- 4-atom Cu cluster on α-cristobalite SiO2(101) at 4.9 F nm⁻², unreacted on the surface: r²SCAN+rVV10 (remark: this method missed its lab check) energy of the heaped or upright form less the flat-lying form -0.08 eV
- InGaZnO4 [P2/m], vacancy of Zn, with its cations ordered, net spin 0 μB at charge 0 and 1 μB at charge -1, in a metastable form at charge 0: HISS (remark: one charge is never the lowest (negative U); may be a broken-symmetry spin state; the carrier changes its orbital on the way; such barriers missed their lab check, and real ones can be far lower) Marcus barrier for hole capture in charge state -1 0.00 eV
- clean (0001) surface of the β polymorph of Si3N4, band of the antisymmetric C-H stretch of CH3 bonded to N (the higher in wavenumber of 2 such; 4 modes per cell) at the reacting site after the step Hf(NEtMe)4 → Hf(NEtMe)3* + NEtMe*, A_cell = 1.5 nm²: GGA-PBEsol (remark: not checked against measurements; the product may have lower forms; rough, from few k-points) IR intensity per cell summed over both in-plane directions 130 km/mol
- wurtzite Al0.75Sc0.25N(0001) film sandwiched between two Cu(111) electrodes under short-circuit boundary conditions, thickness 8 cation planes, cation-ordered alloy (zigzag chains of the less abundant cation), fcc-Cu strained in plane to the ferroelectric, atomically sharp interfaces, monodomain: r²SCAN+rVV10 (remark: this method missed its lab check; includes any change in the interface's bonding) n-type SBH difference between polarization states (away from minus toward the electrode) -0.08 eV, n-type Schottky barrier shift for P away from the electrode relative to P toward it, rescaled to a thick ferroelectric layer -0.08 eV, effective electrode screening length (λ_eff) -0.003 Å
- BN [F-43m], Frank partial of vacancy type, Burgers vector 1/3⟨111⟩, line along ⟨110⟩, fault plane (111), lowest core structure found, dipole array with cores 12 Å apart: r²SCAN (remark: not checked against measurements; the cell has little or no gap, so it may not be converged) min. bond angle (B core) 89 °, max. bond angle, B dislocation core 142 °
- CH3CH(a) → CH3C(a) + H(a) on the W(110) facet: rev-vdW-DF2 (remark: not checked against measurements) reaction energy with each species adsorbed separately -0.93 eV
- Cu(100), with half a layer of Cl in fourfold hollows (c(2×2)), (dimethylamino)trimethylsilane adsorbed, 1.01 nm² periodic slab, gas held at 10 Pa: transition-state theory on rev-vdW-DF2//r²SCAN+rVV10 (remark: not checked against measurements) log10 θ_mol,eq (fractional, non-reactive) at 250 °C -8.2
- a single W adatom on hydroxylated α-Al2O3(0001), with 15.3 bridging OH per nm², unreacted with the surface: GGA-PBEsol (remark: the same calculation in r2SCAN+rVV10 missed its lab check) binding energy relative to the free atom (positive = bound) 1.12 eV